Calculated properties

RuO₂F₂ (No. 92)
functional: DFT-r2SCAN
V/N: 11.9 Å³/atom

MgNiP (Pnma)
functional: DFT-r2SCAN
V/N: 13.4 Å³/atom

Hf₄Nb₂Sn₃C₃ (No. 15)
functional: DFT-r2SCAN
V/N: 16.7 Å³/atom

Zr5Se4 (I4/m)
functional: DFT-r2SCAN
V/N: 22.2 Å³/atom